First-principles data

InGaZnO4 in the amorphous state, Ga atom (bonded to 4 O at 1.83 to 1.87 Å), non-defective cell, melt-quench realization 2; HSE06 on r2SCAN geometries (remark: such values missed their lab check; a learned potential made the glass); C_Q(⁷¹Ga): -16.1 MHz
Ga2O3 in the amorphous state, Ga atom (bonded to 5 O at 1.86 to 2.10 Å), non-defective cell, melt-quench realization 4; LAK on r2SCAN geometries (remark: such values missed their lab check; a learned potential made the glass); C_Q(⁷¹Ga): -20.9 MHz